First-principles data

Crystal & Symmetry & lab value & Method & Result \\
\hline
Na2InAlTe4 & I-4 & - & DFT (r2SCAN) & ρ 4.02 g/cm³; E_coh per atom 2.95 eV/atom \\
MgBeO₂ & I-42d & - & PBE0 & mean atomic volume 9.0 A^3/atom \\
AcBiTe & Pnma & - & DFT (r2SCAN) & ΔE vs. competing phases -82 meV per atom; DOS(EF) 0.01 per eV per atom \\
CaAlSiH & P3m1 & - & r2SCAN+rVV10 & ρ 2.31 g/cm³; ΔE vs. competing phases 4 meV per atom; E_coh per atom 3.76 eV/atom \\
PaRu₂Tl & Fm-3m & - & DFT (r2SCAN) & formation enthalpy -0.20 eV/atom \\
UWC2 & Pnma & - & DFT (r2SCAN) & largest site-resolved magnetic moment 0.94 Bohr magnetons; μ_0M_s 0.00 T; absolute value of the spin polarization at EF 0.0 % \\
KSc(C₂O₄)₂·2H₂O & P6₂22 & - & DFT (r2SCAN) & ε∞ (r2SCAN) 2.35 \\
MnFe5N2 & C2 & - & DFT (r2SCAN) & ρ 6.94 g/cm³; ΔE vs. competing phases 140 meV per atom; E_coh per atom 4.58 eV/atom; DOS(EF) 0.54 per eV per atom \\
Ni₂Pd₃Au₂O₈ & P-1 & - & DFT (r2SCAN) & calculated Eg (direct) 0.97 eV \\
Na₃Hg & Fm-3m & Na3Hg (α, Na3As type, P63/mmc): density 3.56 g/cm³ (307 K, X-ray density from lattice parameters) & DFT (r2SCAN) & ρ 4.08 g/cm³; ΔE vs. competing phases 19 meV per atom; E_coh per atom 1.06 eV/atom; DOS(EF) 0.41 per eV per atom \\
LiBeAs & R-3m & - & DFT (r2SCAN) & calculated band gap 1.26 eV \\
Sr₃Mn₂O₅(OH)₂ & C2 & - & r2SCAN+rVV10 & largest site-resolved magnetic moment 3.07 Bohr magnetons; μ_0M_s 0.00 T; FM stabilisation energy against the most favourable competing order -54 meV per magnetic atom \\